We ran r2SCAN meta-GGA on the (0001) surface of hexagonal NiSe (space group P63/mmc) (ending in half a plane of Se over Ni) and found that its Ni magnetic moment (topmost sites, within atomic spheres) is 0.92 μ_B.